DFT results

| Compound | Symmetry | Method | Result | measured |
|---|---|---|---|---|
| Ba3Bi2O6 | I4/mmm | r2SCAN+rVV10 | calculated smallest direct band-gap energy Eg,dir 1.26 eV | - |
| Ca3N2 | R-3c, no. 167 | hybrid DFT (HSE06) | calculated smallest direct band-gap energy Eg,dir 1.86 eV | Ca3N2 (α, anti-bixbyite, Ia-3): band gap 1.55 eV |
| Ag3PSe4 | Pmn21 | hybrid DFT (HSE06) | calculated smallest direct band-gap energy Eg,dir 1.58 eV | - |
| InAsS4 | I-4, no. 82 | hybrid DFT (HSE06) | calculated smallest direct band-gap energy Eg,dir 3.36 eV | - |
| defect chalcopyrite In2CdTe4 | - | HSEsol | calculated smallest direct band-gap energy Eg,dir 1.65 eV; mass density 5.84 g cm⁻³; formation energy ΔEcp relative to the most competing phases -18 meV per atom | smallest direct gap 1.25 eV (293 K, unpolarized, optical absorption), density 5.9 g/cm³ (defect chalcopyrite) |
| Ca3Si2As4 | P21/c, no. 14 | hybrid DFT (HSE06) | calculated smallest direct band-gap energy Eg,dir 1.43 eV | - |
| LaNa3O3 | Pm-3m, no. 221 | hybrid DFT (HSE06) | calculated smallest direct band-gap energy Eg,dir 2.33 eV; calculated SOC-corrected band gap 2.19 eV | - |
| Ta2BaO6 | P-31m, no. 162 | HSEsol | calculated smallest direct band-gap energy Eg,dir 6.12 eV; mass density 7.19 g cm⁻³; formation energy ΔEcp relative to the most competing phases 12 meV per atom | Ta2BaO6 (hexagonal, P6/mmm): density 7.65 g/cm³ (experimental density); Ta2BaO6 (tetragonal, P4/mbm): band gap 3.8 eV |
| CuI2O6 | P21/m, no. 11 | hybrid DFT (HSE06) | calculated smallest direct band-gap energy Eg,dir 3.73 eV; calculated SOC-corrected band gap 3.44 eV | - |
| GaLaTe2 | R-3m, no. 166 | hybrid DFT (HSE06) | calculated smallest direct band-gap energy Eg,dir 1.80 eV | - |
| TiGeO4 | Cmmm | hybrid DFT (HSE06) | calculated smallest direct band-gap energy Eg,dir 2.90 eV | - |
| Ag4TeSe2 | C2/m, no. 12 | hybrid DFT (HSE06) | calculated smallest direct band-gap energy Eg,dir 0.49 eV | - |